Calculated properties

Within HISS, the (110) surface of Pt4Pd4Bi (space group I4/mmm) (12.0 Å film) (remark: doubtful: it includes the strain energy of another functional's geometry) is found to have a surface formation energy of 1.84 J/m².
ZnAlInSiN<sub>4</sub> (space group I-4) was studied in SG4, where its mixing enthalpy with respect to I-42m ZnAl<sub>2</sub>SiN<sub>4</sub> and I-42m ZnIn<sub>2</sub>SiN<sub>4</sub> equals -4.863 meV atom⁻¹.